Calculated properties

RPBE on r2SCAN+rVV10 geometries gives a shorted capacitor of polar (Pca21) Hf0.5Zr0.5O2 (001) between Mo(110) electrodes (8 cation planes thick, ordered alloy, bcc Mo strained to fit the film, abrupt single-domain model, polarization counted from cubic fluorite, with Ta in place of all the outermost cations and 1/2 O added for each outermost cation at its top interface, at the bottom electrode) (remark: the same calculation in r2SCAN+rVV10 missed its lab check; includes any change in the interface's bonding) an electron barrier change ΔΦ_n upon polarization switching (away from the electrode minus toward it) of 0.09 eV. RPBE on r2SCAN+rVV10 geometries predicts that a ferroelectric o-phase (Pca21) Hf0.5Zr0.5O2 (001) layer between two grounded Ta-terminated TaN (111) contacts (8 cation planes thick, ordered alloy, rock-salt TaN strained to fit the film, abrupt single-domain model, polarization counted from cubic fluorite, with 1 O added for each outermost cation at its top interface, at the bottom electrode) (remark: the same calculation in r2SCAN+rVV10 missed its lab check; an electrode reconstructed; includes any change in the interface's bonding) has an electron barrier change ΔΦ_n upon polarization switching (away from the electrode minus toward it) of -0.73 eV. r2SCAN+rVV10 gives a polar Pca2_1 Hf0.5Zr0.5O2(001) slab between the (110) faces of two tungsten electrodes shorted together (8 cation planes thick, ordered alloy, bcc W strained to fit the film, abrupt single-domain model, polarization counted from cubic fluorite, with Zr in place of all the outermost cations at its top interface, at the bottom electrode) (remark: this method missed its lab check; includes any change in the interface's bonding) an electron barrier change ΔΦ_n upon polarization switching (away from the electrode minus toward it) of -0.47 eV and a λ_eff of -0.035 angstrom.